Calculated properties

formula, symmetry, system, method, remark, result
Ga₂Ta₅C₃(011̄2), R3̄m, -, DFT-r2SCAN, -, E_ads(H) from r2SCAN -0.249 eV
Pd₅Mn₃(221), Cmmm, -, DFT-r2SCAN, -, E_ads(H) from r2SCAN -0.52 eV; E_ads(O) from r2SCAN -0.23 eV; r²SCAN adsorption energy difference ΔE_H* − ΔE_O* -0.29 eV
Hf₂Si, I4/mcm, -, DFT-r2SCAN, -, E_ads(H) from r2SCAN -1.11 eV
AlHf₂Si₂, Immm, -, DFT-r2SCAN, -, E_ads(H) from r2SCAN -0.40 eV
Zr₂HfO(010), Pnna, slab: large, DFT-r2SCAN, -, E_ads(H) from r2SCAN -1.38 eV
CuZrSiAs, P4/nmm, -, DFT-r2SCAN, -, E_ads(H) from r2SCAN -0.67 eV; E_ads of CH₃ (r2SCAN) 0.17 eV; atomic hydrogen adsorption energy minus CH₃ adsorption energy from the r²SCAN meta-GGA -0.83 eV
Cu₂ZrSi₂, I4/mmm, -, DFT-r2SCAN, −0.22 eV on another face, E_ads(H) from r2SCAN -0.60 eV
Zr₂HfC₂(131), C2/m, slab: large, DFT-r2SCAN, -, E_ads(H) from r2SCAN -1.031 eV
NbTaC₂(101̄4), R3̄m, slab: large, DFT-r2SCAN, -, E_ads(H) from r2SCAN 0.03 eV; E_ads of OH (r2SCAN) -0.961 eV; atomic hydrogen adsorption energy minus OH adsorption energy from the r²SCAN meta-GGA 1.00 eV
Ti₃O₄(100), I4/mmm, -, DFT-r2SCAN, -, E_ads(H) from r2SCAN -0.104 eV
GdLaC₄(100), Cmmm, -, DFT-r2SCAN, -, E_ads(H) from r2SCAN 0.38 eV
anti-Th3P4-type La₄Sb₃(211), -, -, DFT-r2SCAN, -, E_ads(H) from r2SCAN -0.996 eV; E_ads of CO (r2SCAN) -3.13 eV; atomic hydrogen adsorption energy minus CO adsorption energy from the r²SCAN meta-GGA 2.14 eV
face-centered cubic Au(111), -, -, DFT-r2SCAN, -, E_ads(H) from r2SCAN 0.14 eV; E_ads(Cl) from r2SCAN -0.18 eV; r²SCAN adsorption energy difference ΔE_H* − ΔE_Cl* 0.32 eV
Nd₃SbSe₂(010), Immm, -, DFT-r2SCAN, -, E_ads(H) from r2SCAN 0.23 eV; E_ads of NH₂ (r2SCAN) -0.66 eV; atomic hydrogen adsorption energy minus NH₂ adsorption energy from the r²SCAN meta-GGA 0.89 eV
gamma′-Ni3Al, Pm-3m, (111) surface, DFT-r2SCAN, -, E_ads(H) from r2SCAN -0.87 eV; E_ads(S) from r2SCAN -2.13 eV; r²SCAN adsorption energy difference ΔE_H* − ΔE_S* 1.25 eV
WGeAs(201̄), C2/m, -, DFT-r2SCAN, -, E_ads(H) from r2SCAN -0.46 eV
Hf₄N₃(001), C2/m, slab: large, DFT-r2SCAN, -, E_ads(H) from r2SCAN -1.298 eV
Ag₂Sr₃(101̄1), R3̄, -, DFT-r2SCAN, -, E_ads(H) from r2SCAN -0.715 eV; E_ads of CO (r2SCAN) -1.37 eV; atomic hydrogen adsorption energy minus CO adsorption energy from the r²SCAN meta-GGA 0.66 eV
Fe₃Y(0001), R3̄m, -, DFT-r2SCAN, -, E_ads(H) from r2SCAN -0.65 eV; E_ads(S) from r2SCAN -3.73 eV; r²SCAN adsorption energy difference ΔE_H* − ΔE_S* 3.09 eV
Rh₂NiTi(111), P4/mmm, -, DFT-r2SCAN, -, E_ads(H) from r2SCAN -0.939 eV
Zr3Rh4Ga8, Fm-3m, "(111) surface, slab: large", DFT-r2SCAN, -, E_ads(H) from r2SCAN -1.17 eV; E_ads of OH (r2SCAN) -2.411 eV; atomic hydrogen adsorption energy minus OH adsorption energy from the r²SCAN meta-GGA 1.24 eV
MoTa₄C₄(001), I4/m, slab: large, DFT-r2SCAN, -, E_ads(H) from r2SCAN -0.45 eV
NiIrO4, P2/c, "(110) surface, slab: large", DFT-r2SCAN, -, E_ads(H) from r2SCAN -1.72 eV; E_ads of CH₃ (r2SCAN) -0.67 eV; atomic hydrogen adsorption energy minus CH₃ adsorption energy from the r²SCAN meta-GGA -1.05 eV
ZnMn₂N(001), Cmcm, slab: large, DFT-r2SCAN, -, E_ads(H) from r2SCAN -0.50 eV; E_ads(N) from r2SCAN -0.26 eV; r²SCAN adsorption energy difference ΔE_H* − ΔE_N* -0.24 eV